Simulation summary

Calculations on BaPt2Ga2 in P21/c, #14 (r2SCAN structure, axes b < c < a) with r2SCAN with spin–orbit coupling + Boltzmann transport with a constant mean free path (remark: not checked against measurements) yield a transverse orbital magnetoresistance Δρ/ρ (averaged over three axes, with field times mean free path at 100 T nm) of 2.3 %, a transverse orbital magnetoresistance Δρ/ρ (averaged over three axes, with field times mean free path at 1000 T nm) of 69 %, a longitudinal orbital magnetoresistance Δρ/ρ (averaged over three axes, with field times mean free path at 100 T nm) of 1.0 % and a longitudinal orbital magnetoresistance Δρ/ρ (averaged over three axes, with field times mean free path at 1000 T nm) of 21 %.

With r2SCAN + Boltzmann transport with a constant mean free path, we obtain for Ta3Be2 in P4/mbm (r2SCAN structure) (remark: not checked against measurements) a transverse orbital magnetoresistance Δρ/ρ (averaged over three axes, with field times mean free path at 100 T nm) of 1.1 %, a transverse orbital magnetoresistance Δρ/ρ (averaged over three axes, with field times mean free path at 1000 T nm) of 28 %, a longitudinal orbital magnetoresistance Δρ/ρ (averaged over three axes, with field times mean free path at 100 T nm) of 0.38 % and a longitudinal orbital magnetoresistance Δρ/ρ (averaged over three axes, with field times mean free path at 1000 T nm) of 8.4 %.

With HSE06 + Boltzmann transport with a constant mean free path, we obtain for YNi2B2 in C2/c, #15 (r2SCAN structure, axes b < c < a) (remark: not checked against measurements) a transverse orbital magnetoresistance Δρ/ρ (averaged over three axes, with field times mean free path at 100 T nm) of 1.2 %, a transverse orbital magnetoresistance Δρ/ρ (averaged over three axes, with field times mean free path at 1000 T nm) of 40 %, a longitudinal orbital magnetoresistance Δρ/ρ (averaged over three axes, with field times mean free path at 100 T nm) of 0.59 % and a longitudinal orbital magnetoresistance Δρ/ρ (averaged over three axes, with field times mean free path at 1000 T nm) of 16 %.

Calculations on alpha-NaHg (r2SCAN structure, axes c < a < b) with PBEsol + Boltzmann transport with a constant mean free path (remark: not checked against measurements) yield a transverse orbital magnetoresistance Δρ/ρ (averaged over three axes, with field times mean free path at 100 T nm) of 3.5 %, a transverse orbital magnetoresistance Δρ/ρ (averaged over three axes, with field times mean free path at 1000 T nm) of 70 %, a longitudinal orbital magnetoresistance Δρ/ρ (averaged over three axes, with field times mean free path at 100 T nm) of 1.7 % and a longitudinal orbital magnetoresistance Δρ/ρ (averaged over three axes, with field times mean free path at 1000 T nm) of 25 %.

With LAK + Boltzmann transport with a constant mean free path, we obtain for 6H-CaAlSi (r2SCAN structure) (remark: not checked against measurements) a transverse orbital magnetoresistance Δρ/ρ (averaged over three axes, with field times mean free path at 100 T nm) of 1.6 %, a transverse orbital magnetoresistance Δρ/ρ (averaged over three axes, with field times mean free path at 1000 T nm) of 62 %, a longitudinal orbital magnetoresistance Δρ/ρ (averaged over three axes, with field times mean free path at 100 T nm) of 0.37 % and a longitudinal orbital magnetoresistance Δρ/ρ (averaged over three axes, with field times mean free path at 1000 T nm) of 8.2 %.

Calculations on YRh2Ge2 in I4/mmm, #139 (r2SCAN structure) with PBEsol + Boltzmann transport with a constant mean free path (remark: not checked against measurements) yield a transverse orbital magnetoresistance Δρ/ρ (averaged over three axes, with field times mean free path at 100 T nm) of 0.85 %, a transverse orbital magnetoresistance Δρ/ρ (averaged over three axes, with field times mean free path at 1000 T nm) of 24 %, a longitudinal orbital magnetoresistance Δρ/ρ (averaged over three axes, with field times mean free path at 100 T nm) of 0.34 % and a longitudinal orbital magnetoresistance Δρ/ρ (averaged over three axes, with field times mean free path at 1000 T nm) of 12 %.

Calculations on Ca2Au2Pb in P4/mbm, #127 (r2SCAN structure) with PBEsol + Boltzmann transport with a constant mean free path (remark: not checked against measurements) yield a transverse orbital magnetoresistance Δρ/ρ (averaged over three axes, with field times mean free path at 100 T nm) of 2.6 %, a transverse orbital magnetoresistance Δρ/ρ (averaged over three axes, with field times mean free path at 1000 T nm) of 37 %, a longitudinal orbital magnetoresistance Δρ/ρ (averaged over three axes, with field times mean free path at 100 T nm) of 0.74 % and a longitudinal orbital magnetoresistance Δρ/ρ (averaged over three axes, with field times mean free path at 1000 T nm) of 8.6 %.

With HSE06 + Boltzmann transport with a constant mean free path, we obtain for TaNi2Te2 in Pnma (r2SCAN structure, axes b < a < c) (remark: not checked against measurements; without dispersion, so weakly bound layers or chains may lie too far apart) a transverse orbital magnetoresistance Δρ/ρ (averaged over three axes, with field times mean free path at 100 T nm) of 1.0 %, a transverse orbital magnetoresistance Δρ/ρ (averaged over three axes, with field times mean free path at 1000 T nm) of 36 %, a longitudinal orbital magnetoresistance Δρ/ρ (averaged over three axes, with field times mean free path at 100 T nm) of 1.1 % and a longitudinal orbital magnetoresistance Δρ/ρ (averaged over three axes, with field times mean free path at 1000 T nm) of 13 %.